DFT results

DFT (PBEsol) gives a substitutional tungsten impurity at the zirconium site (15-fold site) in Zr<sub>3</sub>Pd<sub>2</sub>Zn<sub>7</sub> intermetallic [C2/m] (1/9 substitution) a substitution energy E<sub>sub</sub> of 1.24 eV. r2SCAN+D4 gives the (110) surface plane of AgCu intermetallic [P4/mmm] (8.2-Å-thick slab) a workfunction of 4.37 eV. PET-OMat-S (machine-learned potential) gives Ag<sub>2</sub>CuSn intermetallic [Pmmn] a volume per atom of 17.9 Å^3/atom. DFT (PBEsol) predicts that the (110) surface of Ti3Pt5 [P4/mmm] (9.3 Å film) has a workfunction of 4.72 eV. HSE06 hybrid DFT predicts that Cd<sub>3</sub>S<sub>2</sub>Se (10-10) [P6<sub>3</sub>mc] (3.6-Å-thick slab) has a calculated minimum direct band gap of 2.792 eV. DFT (PBEsol) gives a neutral silver vacancy (site 2 of 3) in CaAg<sub>6</sub>Al<sub>6</sub> intermetallic [C2/m] (pure-element reservoirs, 26-atom supercell) a ΔE<sub>f</sub> of 1.05 eV. HSE03 gives a substitutional vanadium impurity at the tungsten site (site 1 of 2) in W<sub>3</sub>Mo<sub>3</sub>Al<sub>2</sub> intermetallic [Pmm2] (1/12 substitution) a mean density of states in a window of roughly ±0.4 eV centred on E<sub>F</sub> of 0.350 states/eV per atom. N12 gives Cu<sub>7</sub>Sn intermetallic [Fm-3m] (remark: doubtful) a mean density of states in a window of roughly ±0.4 eV centred on E<sub>F</sub> of 0.282 states/eV per atom. MS-PBEl gives a sheet of Mo<sub>2</sub>SeTe<sub>3</sub> [P2/m] (1 layer thick) (remark: doubtful) an electron affinity χ of 3.63 eV. r2SCAN meta-GGA gives Hf2Cr3Ir [P63/mmc] an a-axis lattice constant of 4.934 Å and a lattice constant c of 8.538 Å. r2SCAN meta-GGA predicts that Cl substituting for Te in ScSbTe [I4/mmm] (1 in 10) has a calculated highest occupied to lowest unoccupied eigenvalue gap of 0.000 eV. r2SCAN meta-GGA gives a neutral lead vacancy (site 2 of 4) in Pb<sub>8</sub>S<sub>4</sub>Se<sub>3</sub>Te [P-1] (calculated in a cell of 32 atoms) an average nearest-neighbor outward relaxation at the defect site of 0.076 Å and a maximum host-atom displacement of 0.238 Å. DFT (PBEsol) predicts that a substitutional copper impurity at the nickel site (next to 8 Ni and 4 V) in V<sub>4</sub>Ni<sub>5</sub> intermetallic [I4/mmm] (1/15 substitution) has a mean density of states in a window of roughly ±0.4 eV centred on E<sub>F</sub> of 1.147 states/eV per atom. HSE06 hybrid DFT predicts that the (100) surface plane of yttrium aluminum silicide (Y<sub>2</sub>Al<sub>3</sub>Si<sub>2</sub>) [C2/m] (14.9-Å-thick slab) has a workfunction of 3.66 eV. r2SCAN+SOC predicts that the (110) surface plane of Ag<sub>2</sub>Cu<sub>7</sub> intermetallic [I4/mmm] (5.8-Å-thick slab) (remark: doubtful: it includes the strain energy of another functional's geometry) has a surface formation energy of 1.44 J m⁻². MACE-MPA-0 (machine-learned potential) predicts that Cl substituting for O (6-fold site) in Ca10Bi4O3 [I4/mmm] (1 in 6) (remark: doubtful) has a substitution energy E<sub>sub</sub> of 3.77 eV. DFT-LDA gives a substitutional copper impurity at the iridium site in Zr<sub>2</sub>IrCo<sub>3</sub> intermetallic [R-3m] (1/4 substitution) a mean density of states in a window of roughly ±0.4 eV centred on E<sub>F</sub> of 1.326 states/eV per atom, a spin polarisation in the vicinity of the Fermi level of -21.41 %, a net μ<sub>spin</sub> per cell of 6.606 μB and a maximum local spin moment of 0.648 μB. HSE06 hybrid DFT gives magnesium palladium oxide (MgPdO<sub>3</sub>) [R-3] a calculated energy gap of 3.39 eV. HSE06 hybrid DFT predicts that the (100) surface plane of zinc cadmium telluride (Zn<sub>2</sub>CdTe<sub>3</sub>) [Cmc2<sub>1</sub>] (19.7-Å-thick slab) has an ionization energy of 5.77 eV. HSE12 gives Ti<sub>6</sub>CuAlGa intermetallic [P-6] a calculated energy gap of 0.00 eV. DFT (PBEsol) gives L12 zirconium trialuminide [Pm-3m] an a-axis lattice constant of 4.071 Å, a calculated density of 4.238 g/cm³, an average nearest-neighbor distance ⟨d<sub>NN</sub>⟩ of 2.878 Å and a minimum distance between any two atoms of 2.878 Å. Experimentally, it has a = 4.08 Å (L1_2). Experimentally, ZrAl3 (tetragonal, I4/mmm) has a density of 4.1 g/cm³. vdW-DF2 predicts that a substitutional copper impurity at the nickel site in barium nickelate [P6<sub>3</sub>mc] (1/6 substitution) has a net μ<sub>spin</sub> per cell of 1 μB and a maximum local spin moment of 0.358 μB. DFT (PBEsol) predicts that Cu<sub>2</sub>PdCo<sub>4</sub>Pt intermetallic [P4/mmm] has a net magnetic moment μ of 0.94 μB per atom. r2SCAN meta-GGA predicts that a substitutional titanium impurity at the vanadium site (site 2 of 2) in hafnium vanadium molybdenum oxide (HfV<sub>2</sub>MoO<sub>10</sub>) [Pmn2<sub>1</sub>] (1/4 substitution) (remark: doubtful: the moment doesn't fit the electron count, so bands are partly filled on this k-mesh) has a net μ<sub>spin</sub> per cell of 0.578 μB and a maximum local spin moment of 0.156 μB. r2SCAN+rVV10 predicts that a substitutional manganese impurity at the silicon site in K2NiF4-type dicalcium silicate (1/5 substitution) has a net μ<sub>spin</sub> per cell of 3 μB and a maximum local spin moment of 2.363 μB. r2SCAN+rVV10 gives the (010) surface plane of Zr<sub>2</sub>CoGa intermetallic [P2<sub>1</sub>/m] (11.3-Å-thick slab) a mean density of states in a window of roughly ±0.2 eV centred on E<sub>F</sub> of 0.825 states/eV per atom. r2SCAN meta-GGA gives a substitutional titanium impurity at the tantalum site in tantalum aluminum silicide (Ta<sub>4</sub>AlSi) [I422] (1/16 substitution) a substitution energy E<sub>sub</sub> of -0.20 eV. HSE06 hybrid DFT gives MgSnGe<sub>2</sub>O<sub>6</sub> (001) [C2/c] (5.4-Å-thick slab) an average nearest-neighbor distance ⟨d<sub>NN</sub>⟩ of 1.785 Å, an extent of the slab's atomic coordinates along the surface normal of 3.887 Å and a minimum distance between any two atoms of 1.698 Å. rSCAN gives neutral antisite scandium on the aluminum sublattice in L12 scandium trialuminide (calculated in a cell of 32 atoms) a mean density of states in a window of roughly ±0.4 eV centred on E<sub>F</sub> of 0.353 states/eV per atom. HSE06 hybrid DFT gives Mn6Fe3Co2Ni [Cm] a calculated energy gap of 0.00 eV. r2SCAN meta-GGA predicts that Sr substituting for Rb in RbKAgP [Amm2] (1 in 8) has an a-axis lattice constant of 5.985 Å, a b lattice parameter of 10.05 Å, a lattice constant c of 7.811 Å, a mean distance between the dopant and its 15 nearest neighbours of 3.719 Å and a change in average atomic volume of -1.528 %. DFT (PBEsol) gives a substitutional iron impurity at the copper site (site 1 of 2) in TiCu<sub>2</sub> intermetallic [P6<sub>3</sub>/mmc] (1/24 substitution) (remark: doubtful) a substitution energy E<sub>sub</sub> of 0.10 eV.